Calculated properties

According to r2SCAN+rVV10, CuAu(101)/NbN(110) has a film–substrate separation of 2.00 angstrom.
At the r2SCAN+rVV10 level, Pt(111) on ZrO2(001) (tetragonal zirconia structure) shows a film–substrate separation of 1.98 angstrom.
At the r2SCAN+rVV10 level, Ru(0001) on Pb-ended PbTiO3(100) (tetragonal perovskite structure) shows a film–substrate separation of 2.26 angstrom.
According to r2SCAN+rVV10, Pt(111)/Sr-terminated SrZrO$_3$(010) has a film–substrate separation of 2.40 angstrom.
According to r2SCAN+rVV10, Ir(111)/Ta$_2$O$_5$(111) has a film–substrate separation of 1.93 angstrom.
At the r2SCAN+rVV10 level, Ag(001) on YPO4(100) (zircon structure) shows a film–substrate separation of 2.18 angstrom.
According to r2SCAN+rVV10, Mg(0001)/KBr(001) has a film–substrate separation of 3.37 angstrom.
According to r2SCAN+rVV10, V(110)/Zr-terminated CaZrO$_3$(010) has a film–substrate separation of 1.43 angstrom.
According to r2SCAN+rVV10, Pt(001)/β-gallia-type Ga$_2$O$_3$(010) has a film–substrate separation of 1.84 angstrom.
At the r2SCAN+rVV10 level, Ru(0001)/LiTaO$_3$(11−20) shows a film–substrate separation of 1.66 angstrom.
According to r2SCAN+rVV10, Os(0001)/Ti-terminated PbTiO$_3$(100) has a film–substrate separation of 2.10 angstrom.
At the r2SCAN+rVV10 level, Ru(0001)/CaTiO$_3$(001) shows a film–substrate separation of 1.62 angstrom.